Simulation summary

1. Pb2STe (C2/m): HSE06 hybrid DFT atomic volume 30.3 Å³/atom
2. CrPd5Cu2 (I4/mmm): BEEF-vdW (remark: not the ground state) DOS near EF (about ±0.2 eV) 1.108 states/eV per atom, spin polarization near EF 42.71 %, largest atomic spin magnetic moment 3.206 μB
3. Ga4N2AsSb (Pmm2): HSE06 hybrid DFT DOS near EF (about ±0.2 eV) 0.149 states/eV per atom
4. C4H20Cl6Ir2O6 (P-1), -1.5% uniaxial strain along [100]: r²SCAN+rVV10+SOC calculated smallest direct gap 2.363 eV